Calculated properties

When a Ge atom (in C8H24GeO2SbSi2; bonded to 2 O and Sb, and to O of the surface) of the adsorbed product of the step O-Ge(OMe)3* + Sb(SiMe3)3 → O-Ge(OMe)2(Sb(SiMe3)2)* + SiMe3(OMe) (earlier: Ge(OMe)4 binds at O-H and loses OMe as MeOH) on α-cristobalite SiO2(101) with 4.9 single silanols per nm² (coverage 0.61 per nm²) is calculated with PBEsol ΔSCF on r²SCAN+rVV10 geometries (remark: not checked against measurements; a 3p hole stands in for the 3d one; the product may have lower forms; less sure, as electrons probably drifted into a level that the hole pulls down), the core-level Ge 3d5/2 binding-energy shift (relative to Ge bonded to 4 O in gaseous Ge(OMe)4) is -0.42 eV.